First-principles data

- CsMg4SbAs2 (space group P4/mmm, #123), +2% biaxial (100) strain at constant perpendicular cell length: TASK calculated lowest direct band-gap energy E_dir 2.205 eV
- Au2ZnGeS2Se2 (space group Fmm2, #42): HSE06 (remark: doubtful) calculated lowest direct band-gap energy E_dir 0.230 eV
- Y4SiO8 (space group C2/m, #12): HSE06@PBE calculated lowest direct band-gap energy E_dir 5.283 eV
- SiSeS (space group Pm, #6): mTASK calculated lowest direct band-gap energy E_dir 4.471 eV
- C4H4N6O5 (space group P2_1/c, #14): HSE06+D3 calculated lowest direct band-gap energy E_dir 2.622 eV
- 14H-SiC (space group P3m1, #156): HSE06 calculated lowest direct band-gap energy E_dir 3.934 eV [experimental value: SiC (3C, F-43m): smallest direct gap = 6.0 eV (298 K)]
- Cs3NaAu2Sb2 (space group Pm, #6): HSE06 calculated lowest direct band-gap energy E_dir 1.452 eV
- Ti6Ga2Se (space group Fm-3m, #225): HSE06 (remark: doubtful: the gap is so narrow that the bands may be crossed or inverted) calculated lowest direct band-gap energy E_dir 0.083 eV
- ZrTi3Pt4In2Sb2 (space group C2, #5), lattice fixed to that of ZrTi3Ni4In2Sb2: HSE06 calculated lowest direct band-gap energy E_dir 1.497 eV, hole effective mass (harmonic mean over directions) 0.732 m_e
- Na2PdI6 (space group R-3, #148): rev-vdW-DF2 calculated lowest direct band-gap energy E_dir 0.729 eV
- In2Al6As7P (space group P3m1, #156): HSE06 calculated lowest direct band-gap energy E_dir 1.806 eV
- ordered Al0.25In0.75Br3 (space group C2, #5), +2.4% biaxial (100) strain at constant perpendicular cell length: r2SCAN+D3(BJ) calculated lowest direct band-gap energy E_dir 3.083 eV
- Lu2S3 (space group R-3m, #166): HSE06+D3(BJ) calculated lowest direct band-gap energy E_dir 3.501 eV, median photon energy hν for optical transitions 6.841 eV
- Ga3AlPAs3 (space group P3m1, #156), (10-10)-plane biaxial strain: +1%: GW (G₀W₀@PBEsol) calculated lowest direct band-gap energy E_dir 1.530 eV
- ordered Sn0.75Ge0.25Te (space group P2/c, #13): HSE06 calculated lowest direct band-gap energy E_dir 0.207 eV
- Ir2Sn2SeS (space group Pc, #7): LDA calculated lowest direct band-gap energy E_dir 0.807 eV